First-principles data

| Compound | Symmetry | Case | Method | Remark | Specific surface energy [J/m2] |
|---|---|---|---|---|---|
| VAl5 | P6_322 | (10-10) facet, t_film = 12.6 Å | MACE-MPA-0 (machine-learned potential) | - | 1.58 |
| Y2SnTe4 | C2/m | (001) facet, t_film = 20.3 Å | HSE12s+SOC | doubtful: it includes the strain energy of another functional's geometry | 0.88 |
| LiSnBr3 | P21/m | (010) surface, 8.6 Å film | DFT (PBEsol) | - | 0.12 |
| RuCo4Ni | Amm2 | (110) surface, 5.3 Å film | HSE06 hybrid DFT | doubtful: it includes the strain energy of another functional's geometry | 1.79 |
| ZnAlAsSe | R3m | (11-20) facet, t_film = 6.0 Å | DFT (PBEsol) | - | 0.65 |
| Pd8SbSe2 | C2/m | (100) facet, t_film = 20.9 Å | r2SCAN meta-GGA | - | 0.59 |
| HfPt3Pd4 | Immm | (100) facet, t_film = 9.8 Å | DFT-LDA | doubtful: it includes the strain energy of another functional's geometry | 2.53 |
| MnPt3Cu | Cmcm | (110) surface, 7.6 Å film | r2SCAN meta-GGA | not the ground state | 2.10 |
| MgLaYAg | P4mm | (110) facet, t_film = 10.6 Å | DFT (PBEsol) | - | 0.99 |
| SrLaPt2P2 | P-3m1 | (11-20) facet, t_film = 4.1 Å | r2SCAN+SOC | doubtful: it includes the strain energy of another functional's geometry | 1.14 |
| CsNa2H2F | Immm | (010) facet, t_film = 9.2 Å | HSE06 hybrid DFT | - | 0.20 |
| Ba2GaSnAs | P21/m | (010) surface, 9.2 Å film | r2SCAN meta-GGA | - | 0.70 |
| Fe2Ir3 | R-3m | (10-11) surface, 6.9 Å film | r2SCAN meta-GGA | - | 2.71 |
| MgMn2F6 | R-3 | (0001) facet, t_film = 10.1 Å | DFT (PBEsol) | - | 0.13 |
| Y3Pd2Al | P4/mmm | (110) facet, t_film = 7.3 Å | AM05 | doubtful: it includes the strain energy of another functional's geometry | 1.25 |
| MgSc2Pd4Sn | R-3m | (11-20) facet, t_film = 6.8 Å | vdW-DF2 | doubtful: it includes the strain energy of another functional's geometry | 0.85 |
| Fe2Pt2Ni3 | C2/m | (100) facet, t_film = 12.2 Å | EAM (force field) | - | 2.48 |
| PtAg3Zn4 | P4/mmm | (110) facet, t_film = 10.2 Å | PET-OMat-S (machine-learned potential) | - | 0.96 |
| Pd2Al | I4/mmm | (100) surface, 13.2 Å film | r2SCAN meta-GGA | - | 1.97 |
| Nb4VIr5 | P4/mmm | (110) facet, t_film = 4.0 Å | SevenNet-0 (machine-learned potential) | - | 1.69 |
| Ag2SnS2Te | Cmc21 | (100) surface, 6.1 Å film | r2SCAN+rVV10+SOC | doubtful: it includes the strain energy of another functional's geometry | 0.31 |
| Y2Cu6Al | P-3m1 | (11-20) facet, t_film = 10.7 Å | r2SCAN+SOC | doubtful: it includes the strain energy of another functional's geometry | 1.49 |
| AuIn2 | Fm-3m | (311) surface, 7.9 Å film | HSE06 hybrid DFT | doubtful: it includes the strain energy of another functional's geometry | 0.78 |
| ZrPdAg | P6_3/mmc | (10-10) facet, t_film = 12.3 Å | HSE12s | doubtful: it includes the strain energy of another functional's geometry | 1.85 |